Crystal  Space group  Case  Theory  Principal ⁹Be hyperfine value (smallest in size) [MHz]  Principal ⁹Be hyperfine value (middle in size) [MHz]  Principal ⁹Be hyperfine value (largest in size) [MHz]
4H-carborundum  P63mc  Be atom occupying a Si lattice site paired with a P atom occupying a C lattice site, 4H polytype, charge 0, spin 1/2, on the hexagonal site of Si and the quasi-cubic site of C, about C1 symmetry, nucleus: Be with 3 C at 1.81 to 1.85 Å and 1 P at 2.12 Å, part of the defect, 2.12 Å from the atom with the most spin  hybrid DFT (HSE06)  -4.32  -5.10  -7.79